{"formula": "H/Si(001)-(2×1), H-covered everywhere but the reaction site", "case": "reaction Ge2H6(g) → GeH3* + GeH3* (dissociative adsorption) at neighbouring atoms of two dimers in one row (bare Si and bare Si), surface cell area 2.36 nm²", "xc": "HSE06-D3(BJ)//r2SCAN+rVV10", "remark": "r2SCAN+rVV10 missed its lab check on barriers; a lower path may exist", "activation barrier (from the adsorbed state) [eV]": 0.55, "transition-state energy (relative to the separated reactants) [eV]": -0.11, "reverse barrier [eV]": 2.87, "overall barrier (largest rise from any state to a later one) [eV]": 0.55}
{"formula": "amorphous SiO2 with 1.4 × 10¹⁴ free OH groups/cm²", "case": "etch step (*O)3Si(OH) + HF(g) → (*O)2SiF(OH) + *OH (HF breaking the Si-O back bond, with a neighbouring group of the surface as the proton's relay), scission of the 1.63 Å bond at the Si with starting Si-O bonds of 1.62, 1.63, 1.65 and 1.66 Å, in-plane cell area 1.45 nm²", "xc": "rev-vdW-DF2//r2SCAN+rVV10", "remark": "r2SCAN+rVV10 missed its lab check on barriers; one patch of a glass that a learned potential made; one site of one small amorphous model; other bonds change too; the surface is metastable, as it has a lower form", "activation barrier (from the adsorbed state) [eV]": 1.42, "transition-state energy (relative to the separated reactants) [eV]": 1.04, "reverse barrier [eV]": 2.29}